| Crystal | Case | Functional | Remark | Result |
|---|---|---|---|---|
| α-cristobalite SiO2(101) with 4.9 single silanols per nm² | C atom (in a molecule with no bond to the surface; bonded to 3 H and Si; one of 3 alike) of intact adsorbed SiMe3(NEt2), coverage 0.61 per nm² | r2SCAN ΔSCF on r2SCAN+rVV10 geometries | its lab check passed, but had no case like this | C 1s binding energy (referenced to the vacuum level of the adsorbate-free surface, calibrated to one measured line) 289.48 eV |
| clean (0001) surface of ruthenium | C atom (bonded to 3 H and N; one of 2 alike) of intact adsorbed 1,3-dimethylimidazol-2-ylidene, 0.99 nm⁻² coverage | PBEsol ΔSCF on r2SCAN+rVV10 geometries | its lab check passed, but had no case like this | C 1s XPS peak position on a Fermi-referenced binding-energy scale calibrated with one measured line 285.85 eV |
| Mo(110), with half a layer of O in threefold hollows (2×1) | C atom (in C9H17N2Zr; bonded to 3 H and N; one of 4 alike) of reacted ZrCp(NMe2)3 (split into C9H17N2Zr (on Mo and O) and C2H6N (on Mo)), coverage 0.89 per nm² | r2SCAN ΔSCF on r2SCAN+rVV10 geometries | its lab check passed, but had no case like this; other products may be lower | C 1s XPS peak position on a Fermi-referenced binding-energy scale calibrated with one measured line 285.19 eV |
| hydroxylated monoclinic HfO2(-111), with 2.3 terminal OH and 2.3 bridging OH per nm² | C atom (bonded to 3 H and C; one of 2 alike) of intact adsorbed iPrOH, coverage 0.76 per nm² | PBEsol ΔSCF on r2SCAN+rVV10 geometries | its lab check passed, but had no case like this | C 1s binding energy (referenced to the vacuum level of the adsorbate-free surface, calibrated to one measured line) 290.16 eV |